{"compound": "AlFeZr", "space_group": "#38", "method": "r2SCAN meta-GGA", "volume [Å³/atom]": 16.2}